DFT results

tetragonal (P42/nmc) HfO2 with Sr on 3.12% of the cation sites and compensating vacancies on 1.56% of the O sites (clamped to the polar phase's (111) plane at +3% biaxial strain, in its own lowest orientation, one quasi-random Hf31SrO63 cell) was studied in r2SCAN+rVV10 (remark: the tetragonal cell is distorted, and is tetragonal only on average), where its mean q<sub>B</sub>(Sr) equals 1.61 e, its mean q<sub>B</sub>(Hf) equals 2.73 e and its mean q<sub>B</sub>(O) equals -1.37 e.